Computed values

| compound | case | functional | remark | initial-state contribution to the Ga 1s binding energy shift from the average over Ga atoms in the defect-free film [eV] | Ga 1s BE shift (initial state only, same atom, defective minus pristine) [eV] |
|---|---|---|---|---|---|
| a-InGaZnO4 (low density, 5.53 g/cc) | Ga atom (bonded to 4 O; 3.94 Å from the defect) at interstitial H (charge -1; as a hydroxyl; nearest metals Zn at 2.6 Å, In at 2.8 Å, Ga at 2.9 Å, Ga at 2.9 Å and In at 3.1 Å) | r²SCAN | not checked against measurements; a learned potential made the glass; it may ionize in a larger cell; metals trap two of the electrons, and in HSE06 such forms are almost never as stable as charge +1; without the cell's charged background, about 0.2 eV higher per unit of positive charge; with the core hole its sign may differ | -0.09 | -0.08 |